According to RPBE//rev-vdW-DF2, the CH$_{3}$C(O)CC(CH$_{3}$)O_ads → CH$_{3}$CCC(CH$_{3}$)O_ads + O_ads step on the Ru/Si-terminated surface of CsCl-type RuSi(110) (remark: not checked against measurements) has a surface reaction energy ΔE, each adsorbate in its own cell of 0.46 eV.

According to optB88-vdW//r2SCAN+rVV10, the reaction [C5H4N]* + HfI4 → I* + [C5H4N]HfI3* at a full inhibitor layer of pyridine (bound by pyridine → C5H4N* + ½ H2; 4.7 per nm²), less one molecule per cell, on clean (110) facet of W (slab cell with a surface area of 1.48 nm²) (remark: not checked against measurements) has a reaction energy from the separated reactants to the adsorbed products of -0.95 eV.

According to r2SCAN+rVV10, the reaction Cl* + H* → HCl(g) (recombinative desorption) at facing atoms of two dimer rows (Si-Cl and Ge-H) on Si(001)-(2×1), bare except at the reaction site (lateral cell area of 2.36 nm²) (remark: not checked against measurements; a state with two lone dangling bonds may have a lower, spin-polarized form) has an energy change of reaction, final state = separated products of 2.29 eV, a reaction energy with products still adsorbed of 1.91 eV and a desorption energy of the gas-phase product of 0.39 eV.

At the r2SCAN+rVV10//rev-vdW-DF2 level, the reaction Co(iPr-amd)2* → Co(iPr-amd)* + iPr-amd* on Co(0001) (iPr-amd: N,N'-diisopropylacetamidinate) (remark: this method puts whole depositions too far uphill; may be bound too weakly, as this method favours another spin) shows a surface reaction energy ΔE, each adsorbate in its own cell of -0.61 eV.

According to rev-vdW-DF2, CH$_{3}$NCH_ads → CH$_{2}$NCH_ads + H_ads on silicon-terminated TaSi$_{2}$(10$\bar{1}$2) (remark: not checked against measurements; the surface itself rearranges) has a surface reaction energy ΔE, each adsorbate in its own cell of -0.03 eV.

According to r2SCAN+rVV10//rev-vdW-DF2, the splitting of surface-bound C$_{6}$H$_{6}$ into surface-bound cyclo[CCHCHCHCHCH] and one H adatom on the (211) face of iridium (remark: not checked against measurements) has a surface reaction energy ΔE, each adsorbate in its own cell of -0.08 eV.

At the RPBE//rev-vdW-DF2 level, the elementary step PF$_{2}$O* + * → PFO* + F* on Mo(110) (remark: not checked against measurements) shows a surface reaction energy ΔE, each adsorbate in its own cell of -0.50 eV.

According to optB88-vdW//rev-vdW-DF2, the elementary step PF$_{2}$O* + * → PF$_{2}$* + O* on Pt(111) (remark: not checked against measurements) has a surface reaction energy ΔE, each adsorbate in its own cell of 0.86 eV.

At the optB88-vdW//rev-vdW-DF2 level, the reaction NbH3(Cp)* → NbH2(Cp)* + H* on Si-terminated NbSi2(10-12) (remark: this method puts whole depositions too far uphill; the surface itself rearranges) shows a surface reaction energy ΔE, each adsorbate in its own cell of -0.59 eV.

At the rev-vdW-DF2 level, the reaction iPr-amd* → CH3CH(CH3)NCCH3* + CH3CH(CH3)N* on Al-terminated θ-CuAl2(001) (iPr-amd: N,N'-diisopropylacetamidinate) (remark: not checked against measurements) shows a surface reaction energy ΔE, each adsorbate in its own cell of -1.00 eV.

At the r2SCAN+rVV10//rev-vdW-DF2 level, the reaction BH3* → BH2* + H* on Ru(10-11) (remark: not checked against measurements) shows a surface reaction energy ΔE, each adsorbate in its own cell of -0.48 eV.

At the HSE06-D3(BJ)//r2SCAN+rVV10 level, the reaction [C4H4N]* + MoCl5 → Cl* + [C4H4N]MoCl4 at a full inhibitor layer of pyrrole (bound by pyrrole + OH* → C4H4N* + H2O; 2.7 per nm²), less one molecule per cell, on a-Al$_{2}$O$_{3}$ with an OH site density of 7.2 sites/nm² (slab cell with a surface area of 1.11 nm²) (remark: not checked against measurements; one patch of a glass that a learned potential made; the slab has a lower form) shows a reaction energy to the fully separated products, referenced to the separated reactants of -0.22 eV.

According to r2SCAN+rVV10, the reaction GeCl2(g) → GeCl2* (addition to dangling bonds; the Ge atom bridges the two sites) at the two atoms of the upper terrace's last dimer (bare Si and bare Si) on adsorbate-free Si(001)-2×1 with SB steps in the rebonded configuration (lateral cell area of 4.73 nm²) (remark: not checked against measurements; other bonds change too; the steps were kept buckled, though a level form with spins is lower in some methods) has a product energy referenced to the separated reactants of -1.75 eV.

At the r2SCAN+rVV10 level, the reaction Ge (adatom) + Al (top layer) → Ge (top layer) + Al (adatom) (an adatom's exchange into the top layer) on clean AlN(10-10) (1.23 nm² cell) (remark: not checked against measurements) shows an E$_{rxn}$ of 1.31 eV.

At the RPBE//rev-vdW-DF2 level, scission of surface-bound CH$_{3}$C(O)NC into surface-bound CH$_{3}$CO and CN on Cu(111) (remark: not checked against measurements) shows a surface reaction energy ΔE, each adsorbate in its own cell of 0.48 eV.

At the r2SCAN+rVV10//rev-vdW-DF2 level, the reaction cyclo[CH2CH2CHCHCH]* → CpH* + H* on Si-terminated MnP-type RhSi(011) (axes b < a < c) (remark: not checked against measurements) shows a surface reaction energy ΔE, each adsorbate in its own cell of -0.06 eV.

According to PBE0-D3(BJ) on r2SCAN+rVV10 geometries, the reaction Al-O + H2O → Al-OH + H-O of one molecule with one Al-O bond in HfAl$_{2}$O$_{5}$ in the amorphous state (attack on the Al of one AlO4 unit, at a 1.73 Å bond selected for a low-lying TS and product, leaving O shared by 3 Al at 116° and 125° to that bond) (remark: the same calculation in r2SCAN+rVV10 missed its lab check on reaction energies; a learned potential made the glass; other bonds change too; the search is unsure in glasses with a metal; the molecule falls apart with next to no barrier; the attacked bond doesn't fully break) has a Δ$_{r}$E relative to the infinitely separated molecule and glass, negative if exoergic of -0.87 eV.

At the RPBE//r2SCAN+rVV10 level, the reaction O-H* + O-SiH2(NHtBu)* → (O)2SiH2* + tBuNH2 (later ligand exchange; following O-H* + SiH2(NHtBu)2 → O-SiH2(NHtBu)* + tBuNH2; the grafted Si is bonded to one O of the surface) on amorphous SiO$_{2}$ surface bearing 4.1 OH groups per nm² (lateral cell area of 1.45 nm²) (remark: not checked against measurements; may be largely strain; one patch of a glass that a learned potential made) shows an energy change of reaction, final state = separated products of -0.26 eV, a reaction energy with products still adsorbed of 0.37 eV and a desorption energy of the gas-phase product of -0.63 eV.

At the optB88-vdW//rev-vdW-DF2 level, the reaction SiBr3Cl* → SiBr2Cl* + Br* on Si-terminated TiSi(210) (axes b < c < a) (remark: not checked against measurements) shows a surface reaction energy ΔE, each adsorbate in its own cell of -1.96 eV.

According to rev-vdW-DF2 on r2SCAN+rVV10 geometries, the reaction Ta-O + H2O → Ta-OH + H-O of one molecule with one Ta-O bond in Ta$_{2}$O$_{5}$ in the amorphous state (for one representative 2.05 Å Ta–O bond, attacked Ta coordinated by 6 O, leaving O by 3 Ta, at 108° and 124° to the breaking bond) (remark: the same calculation in r2SCAN+rVV10 missed its lab check on reaction energies; a learned potential made the glass; other bonds change too; the search is unsure in glasses with a metal; the attacked bond doesn't fully break) has a Δ$_{r}$E relative to the infinitely separated molecule and glass, negative if exoergic of 0.00 eV.

At the r2SCAN+rVV10//rev-vdW-DF2 level, splitting of CH$_{3}$OH* into CH$_{3}$* + OH* on the mixed aluminum/scandium-terminated Al$_{3}$Sc(111) surface (remark: not checked against measurements) shows a surface reaction energy ΔE, each adsorbate in its own cell of -1.64 eV.

At the HSE06-D3(BJ)//r2SCAN+rVV10 level, the reaction [C2H2N3]* + HfCp(NMe2)3 → NMe2* + [C2H2N3]Hf(C5H5)(NMe2)2 (HfCp(NMe2)3 = (cyclopentadienyl)tris(dimethylamido)hafnium) at a full inhibitor layer of 1,2,4-triazole (bound by triazole + NH2* → C2H2N3* + NH3; 3.4 per nm²), less one molecule per cell, on amorphous Si3N4 with 4.3 NH2 and 4.3 NH per nm² (1.16 nm² cell) (remark: not checked against measurements; its edge-sharing tetrahedra may be unusually reactive; one patch of a glass that a learned potential made; the slab has a lower form) shows a reaction energy from the separated reactants to the adsorbed products of -1.38 eV and a reaction energy to the fully separated products, referenced to the separated reactants of -0.73 eV.

According to r2SCAN+rVV10, the reaction Ru(tmm)(CO)3 → Ru(tmm)(CO)2* + CO* (Ru(tmm)(CO)3 = tricarbonyl(trimethylenemethane)ruthenium) at a full inhibitor layer of thiophene (bound by thiophene → C4H3S* + ½ H2; 3.9 per nm²), less one molecule per cell, on clean (100) surface of TiN (slab cell with a surface area of 1.78 nm²) (remark: not checked against measurements) has a reaction energy from the separated reactants to the adsorbed products of -0.08 eV.

At the RPBE//rev-vdW-DF2 level, the reaction AlH2(Cp)* → AlH(Cp)* + H* on Al/Ir-terminated IrAl(110) (remark: this method puts whole depositions too far uphill; a bond is so stretched that an adsorbate may be little more than its pieces) shows a surface reaction energy ΔE, each adsorbate in its own cell of -0.01 eV.